| Formula | Space group | Theory | Magnetic moment per atom [μB/atom] |
|---|---|---|---|
| Sc3SbO7 | P21 | HSE06 | 0.00 |
| La3Sb5O12 | I-43m | r2SCAN | 0.00 |
| AgSn4 | Ccce | r2SCAN | 0.00 |
| MgZr3N4 | I4/mmm | r2SCAN | 0.00 |